Calculated properties

the reaction RuF5* → RuF4* + F* on Al-terminated RuAl(100) precovered with 14.9 H per nm², 1.07 nm² cell by harmonic transition-state theory on r2SCAN+rVV10//rev-vdW-DF2 (remark: the same calculation in rev-vdW-DF2 missed its lab check on clean surfaces' barriers; the layer rearranges into a higher form than its reference, and a lower one may exist; any barrier to entering the layer is left out; may be too fast, as any rise to the separated fragments isn't counted) -> log10 of the reactive uptake coefficient at 300 °C, excluding site blocking by the layer 0.0
gas-phase formation of BClF2 and HCl from BCl2F and HF by protonolysis by transition-state theory with Eckart tunneling on CCSD(T)//ωB97X-D3(BJ) (remark: the same calculation in ωB97M-V missed its lab check on rates) -> log10 of the high-pressure-limit rate constant (cm³ molecule⁻¹ s⁻¹) at 100 °C -21.9, log10 of the high-pressure-limit rate constant (cm³ molecule⁻¹ s⁻¹) at 200 °C -20.0, log10 of the high-pressure-limit rate constant (cm³ molecule⁻¹ s⁻¹) at 300 °C -18.7, log10 of the high-pressure-limit rate constant (cm³ molecule⁻¹ s⁻¹) at 400 °C -17.8
Si2CN4 (space group Aea2, orthorhombic), substitutional magnesium on the carbon site (Mg_C) by DFT-r2SCAN (remark: this charge state isn't settled) -> distance between Mg and its nearest neighbor N in the -1 charge state 1.92 angstrom, Mg off-site displacement, q = -1 1.57 angstrom, distance between Mg and its nearest neighbor N in the -2 charge state 1.95 angstrom, Mg off-site displacement, q = -2 1.23 angstrom
splitting of adsorbed SiCl4 into adsorbed SiCl3 and one chlorine adatom on Si-terminated Mo3Si(110) with silicon predeposited at an areal density of 8.9 atoms/nm², A = 1.35 nm² by r2SCAN+rVV10//rev-vdW-DF2 (remark: the same calculation in rev-vdW-DF2 missed its lab check on clean surfaces' barriers; the clean surface's value is doubtful; it binds differently on the clean surface) -> transition-state destabilization relative to the clean surface, both energies referenced to the gas (positive = less stable) 0.85 eV
antipolar orthorhombic (Pbca) ZrO2 with Si on 6.25% of the cation sites and Sn on 6.25% of the cation sites, stress-free, one quasi-random Zr28Si2Sn2O64 cell by r2SCAN+rVV10 (remark: not checked against measurements) -> shortest axis of the pseudocubic unit cell 5.004 angstrom, intermediate pseudocubic lattice constant 5.083 angstrom, longest pseudocubic lattice constant 5.220 angstrom
alpha-GaN, substitutional manganese on the gallium site adjacent to an interstitial beryllium atom (Mn_Ga–Be_i), charge +2, spin 2, about Cs symmetry, nucleus: Ga with 4 N at 1.94 to 1.98 Å, 3.22 Å from the atom with the most spin by PBEsol on HSE06 geometries (remark: the isotropic part lacks core polarization) -> isotropic hyperfine parameter a(⁶⁹Ga) 20.7 MHz, Ga-69 dipolar hyperfine constant A_dip (A∥ = A_iso + 2A_dip) 1.12 MHz
Ge (space group Fd-3m, cubic), sulfur on the germanium site at the undissociated screw dislocation, Burgers vector 1/2⟨110⟩, line along ⟨110⟩, core structure: glide set, reconstructed with a double period, one defect per 16.1 Å of line by HSE06 on r2SCAN geometries (remark: the same calculation in r2SCAN missed its lab check in Si; the clean core has a lower form, which was corrected for; an electronic state is unsure) -> binding energy to the dislocation (positive = attractive) at a Fermi level 0.17 eV above the VBM 1.24 eV, binding energy to the dislocation (positive = attractive) at a Fermi level 0.42 eV above the VBM 1.65 eV
m-HfO2, substitutional lutetium on the hafnium site adjacent to substitutional scandium on the hafnium site (Lu_Hf–Sc_Hf), charge -1, spin 1/2, about C1 symmetry, nucleus: O with 3 Hf at 2.04 to 2.19 Å, 2.71 Å from the atom with the most spin by r2SCAN on HSE06 geometries (remark: this charge is never the stable one) -> integrated spin magnetization in the atom's Voronoi volume 0.064 electrons
low quartz (SiO2), substitutional sulfur on the oxygen site adjacent to a silicon monovacancy (S_O–V_Si), charge +1, spin 1/2, about C1 symmetry, nucleus: O with 1 Si at 1.59 Å, 2.07 Å from the atom with the most spin by DFT-HSE06 (remark: this charge is never the stable one; the sign means little, as η is near 1) -> ¹⁷O quadrupolar coupling constant C_Q -5.16 MHz, asymmetry parameter η 0.90
diamond cubic Si (space group Fd-3m), N on Si's site next to Se on Si's site, charge 0, spin 1/2, about C3v symmetry, nucleus: Se with 3 Si at 2.42 to 2.43 Å, part of the defect, 2.42 Å from the atom with the most spin by DFT-HSE06 (remark: the cell is far too small for this state; sensitive to the k-mesh; the isotropic part lacks core polarization; in a test radical the isotropic part was over 25% off the all-electron value) -> smallest-magnitude principal value of the ⁷⁷Se hyperfine tensor 714 MHz, principal Se-77 HFCC of intermediate magnitude 714 MHz, selenium-77 hyperfine interaction tensor eigenvalue with the largest absolute value 742 MHz
solution equilibrium [Fe(H2O)6]^3+ + C6H8N3O2^- <=> [Fe(C6H9N3O2)(OH)(H2O)3]^2+ + 2 H2O with water as the solvent, ligand, in any protonation state: L-histidinate by r2SCAN-D4/SMD//B3LYP-D4 with 12 explicit outer waters (remark: the same calculation in ωB97M-V/SMD missed its lab check; the method's mean absolute error on like measurements is 2.9 log units) -> common logarithm of the equilibrium binding constant at 25 °C 13.4
the reaction MoO2Cl2* → MoO2Cl* + Cl* on Si-terminated tetragonal MoSi2(112) precovered with 4.0 N(CH3)2 per nm², 1.24 nm² cell by harmonic transition-state theory on rev-vdW-DF2 (remark: this method missed its lab check on clean surfaces' barriers; the surface itself rearranges; it may split as it lands; the saddle has no imaginary mode on a rigid slab; may be too fast, as any rise to the separated fragments isn't counted) -> log10 of the rate constant of the forward reaction in s⁻¹ at 200 °C 10.7, log10 of the rate constant of the forward reaction in s⁻¹ at 300 °C 11.0, log10 of the rate constant of the forward reaction in s⁻¹ at 400 °C 11.3
Co at the Σ3 (111)[1-10] symmetric tilt grain boundary in fcc Ir, one solute atom per 0.77 nm² by DFT-PBEsol (remark: only its sign in r2SCAN was checked against measurements) -> Rice-Wang embrittlement energy per solute atom, signed negative for embrittlers and positive for cohesion enhancers, solute at its lowest-energy site on either fracture surface -0.04 eV
4H-SiC (space group P63mc), B on C's site next to Cl on C's site, 4H polytype, charge -1, C1 symmetry by DFT-r2SCAN -> ⟨d(B–Si)⟩ over 4 Si neighbors of the defect B 1.897 angstrom, total spin magnetic moment 1 μB
Zn2SnO4 (space group P4122), interstitial P, in the growth that favours it most, with chemical potentials relative to the elements of -1.92 eV for P by r2SCAN with HSE06 band edges (remark: a lower state may be missing; an unsure finite-size correction; not checked against measurements) -> ΔE_f(q = +5) with the Fermi energy at the VBM -7.13 eV, ΔE_f(q = +3) with the Fermi energy at the VBM -3.24 eV, ΔH_f (E_F = E_VBM + E_g/2) 1.05 eV
TiSi2 (space group Fddd, orthorhombic), unsupported 2.98-nm-thick nanosheet with (001) faces, made, a < b < c, 14 atomic layers thick, ordered N adlayer on the top surface at 5.1 atoms/nm² by DFT-r2SCAN (remark: magnetic here, unlike the bulk, perhaps spuriously; functionals differ widely on its moments) -> density of states at the Fermi energy per conductor atom 0.387 states/(eV atom)
(111) face of bare silver, ordered monolayer of the carboxylic acid C12H24O3 (R-COOH → RCOO* + ½ H2, R = 11-hydroxyundecyl), molecular coverage 4.63 nm⁻², 1 per periodic cell by rev-vdW-DF2 (remark: this kind of calculation missed its lab check) -> SAM thickness (uncoated surface's top atom to molecules' top atom, H atoms excluded) 14.4 angstrom
gas-phase reaction CH2CCHNCH2 → CH2CCH + CH2N by a collision-limit estimate on r2SCAN-D4//PBE0-D3(BJ) with Lindemann falloff (remark: not checked against measurements) -> log10 of the upper limit to the rate constant in s⁻¹ at 300 °C in 100 Pa of N2 -4.7
TaN (space group P-62m, hexagonal), C bound to the Ta vacancy, the lowest of the inequivalent Ta sites, C next to 1 N, host N displaced off the lattice sites, including the vacancy's formation, C taken from CH4 with release of H2, removed Ta referred to the pure element by PBEsol on rescaled r2SCAN geometries (remark: not checked against measurements; a site further from the vacancy may bind it more) -> solution energy E_sol excluding zero-point energy 7.02 eV, heat of solution with the ZPE correction calculated in r2SCAN 6.49 eV
SiClN(CH3)2(ads) → N(CH3)2(ads) + SiCl(ads) on Mo5Si3(110) with Si termination by optB88-vdW//rev-vdW-DF2 (remark: not checked against measurements) -> reaction energy E_rxn, non-interacting separate adsorbates -0.29 eV
reaction Al(CH3CH(CH2)CH3)(dmap)* → Al(dmap)* + CH3CH(CH2)CH3* on Al-terminated Ni2Al3(10-11), dmap: 1-dimethylamino-2-propoxide by optB88-vdW//rev-vdW-DF2 (remark: this method puts whole depositions too far uphill) -> reaction energy E_rxn, non-interacting separate adsorbates 0.02 eV
post-reaction complex for the gas-phase ligand metathesis HfI4 + Zn(C2H5)2 → Hf(C2H5)I3 + Zn(C2H5)I, spin singlet by ωB97X-D3(BJ) -> entropy relative to the separated reactants at 298 K and 1 bar -151.4 J/(mol K), length of the additional I-Zn bond between the two reactants 2.63 angstrom, Mayer bond order of the additional I–Zn bond between the two reactants 0.56, sum of Hirshfeld charges on the atoms of the first reactant -0.04 e
a-GeSe, one H2O molecule, most stable site in a single supercell, center 3.1 Å from the nearest unperturbed host atom, shortest guest–host distance d(O–Ge) = 3.01 Å, static by r2SCAN+rVV10 (remark: a learned potential made the glass) -> harmonic vibrational frequency of the guest's highest mode with the glass atoms frozen 3790 cm⁻¹, 2nd highest harmonic frequency of the guest (host atoms fixed) 3680 cm⁻¹, ω_harm of the guest (3rd highest mode, fixed host) 1580 cm⁻¹, ω_harm of the guest (4th highest mode, fixed host) 370 cm⁻¹, ω_harm of the guest (5th highest mode, fixed host) 310 cm⁻¹, ω_harm of the guest (6th highest mode, fixed host) 160 cm⁻¹
reaction of the TiO2 model cluster Ti(OH)3-OTi(OH)3 with two molecules of HF in water that breaks the Ti–O bond, pathway with the new ligand coordinating to the metal first, 3 additional explicit waters, preformed etchant complex at 1 mol/L by ωB97M-V/C-PCM//B3LYP-D4 (remark: this method missed its lab check; includes the metal's uptake of water; the metal may hold too few waters; forms with a further bridge, which can be much lower, were left out) -> complexation free energy at 25 °C (reactant complex minus separated reactants) -22.1 kJ/mol, first transition-state free energy referenced to the reactants at infinite separation (titanium–fluorine bond formation, 25 °C) -10.3 kJ/mol, ΔG(INT1) at 25 °C relative to separated reactants (scissile bond intact, incoming non-water ligand coordinated to the metal) -48.9 kJ/mol, Gibbs energy of the Ti–F bond-forming transition state (TS2) at 25 °C measured from the reactants at infinite separation -36.8 kJ/mol, second-intermediate free energy referenced to the free reactants (bond not yet broken, entering group other than water bonded to the metal, 25 °C) -101.6 kJ/mol, Gibbs free energy change from the isolated reactants to transition state 3 (titanium–oxygen bond scission) at 25 °C -42.5 kJ/mol
HfZrO4 (space group Pc, monoclinic), substitutional aluminum on the zirconium site adjacent to substitutional titanium on the hafnium site (Al_Zr–Ti_Hf), ordered alloy, ground-state structure in each charge state by DD-r2SCAN (remark: not checked against measurements) -> relaxation volume of the defect with charge -2, electron chemical potential at the VBM -1.0 Å3, defect relaxation volume in charge state -2 at E_F = E_CBM -5.3 Å3
AlCp adsorbed on Al-terminated NiAl(100) by RPBE//rev-vdW-DF2 (remark: the same calculation in rev-vdW-DF2 missed its lab check on binding energies; an adsorbate's ring lies on the surface, and has nearly left its metal) -> free energy of adsorption with harmonic vibrational contributions at 200 °C and 10 Pa -0.04 eV, free energy of adsorption with harmonic vibrational contributions at 300 °C and 10 Pa 0.24 eV, free energy of adsorption with harmonic vibrational contributions at 400 °C and 10 Pa 0.53 eV
clean (110) surface of molybdenum, C atom (bonded to 3 H and F) of intact adsorbed CH3F, at a coverage of 0.89/nm² by r2SCAN on r2SCAN+rVV10 geometries -> ground-state QTAIM charge of C 0.45 e, Bader charge of C with the core hole (hole charge included) -0.63 e, gain in QTAIM electron population of the adsorbate due to the core hole (exaggerates the charge transfer) 0.57
rutile GeO2 (space group P42/mnm), Al on Ge's site next to Ga on Ge's site, charge -1, spin 1/2, about Cs symmetry, nucleus: O with 2 Ge at 1.86 to 1.87 Å and 1 Al at 1.88 Å, 2.67 Å from the atom with the most spin, mean of 2 alike by r2SCAN on HSE06 geometries (remark: in a test radical the isotropic part was over 25% off the all-electron value) -> isotropic ¹⁷O hyperfine constant A_iso -4.86 MHz, uniaxial hyperfine constant b of the oxygen-17 nucleus (A∥ = a + 2b) -6.57 MHz
reaction Ti(CH3)2(NH3)Cp2* → Ti(CH3)2Cp2* + NH3* on N/Ti-terminated TiN(100) by harmonic transition-state theory on RPBE//rev-vdW-DF2 -> log10 of the rate constant of the forward reaction in s⁻¹ at 200 °C 7.5, log10 of the rate constant of the forward reaction in s⁻¹ at 300 °C 8.4, log10 of the rate constant of the forward reaction in s⁻¹ at 400 °C 9.1, log10 of the site-normalized backward rate constant in s⁻¹ at unit coverages, 300 °C 0.0
wurtzite AlN, substitutional molybdenum on the aluminum site (Mo_Al), orientation-averaged, defect charge -1, spin moment 4 μ_B, concentration 1·10²⁰ cm⁻³, neglecting scattering by free electrons and holes by PBEsol (partly with r2SCAN force constants) + T-matrix and Boltzmann transport (remark: the same calculation in r2SCAN missed its lab check on dopants that give free carriers; leaves out scattering by the defect's spin or reorientation; rough, as an atom is too loosely held to be harmonic; rough, as its distortion may be an artifact of one k-point) -> lattice thermal conductivity at 300 K with defect scattering from the mass difference only 144 W m⁻¹ K⁻¹
amorphous indium gallium oxide with an atomic In:Ga ratio of 1:5, O atom (bonded to 1 In and 2 Ga; to 3 Ga without the defect; 2.58 Å from the defect) at an O vacancy (charge +2; the missing O was bonded to 1 In and 2 Ga; nearest metals Ga at 2.1 Å, Ga at 2.4 Å, In at 2.5 Å, Ga at 3.6 Å and Ga at 3.6 Å) by HSE06 on r2SCAN geometries (remark: such values missed their lab check; a learned potential made the glass; includes a lasting rearrangement of the glass) -> ¹⁷O quadrupole coupling constant (C_Q) -5.91 MHz
C (space group Fd-3m), S on C's site next to interstitial H, charge 0, Cs symmetry, local vibrational mode: the 2nd highest of 3, a bend or wag of H across its bond to S by HSE06 at r2SCAN's lattice -> harmonic frequency 2038 cm⁻¹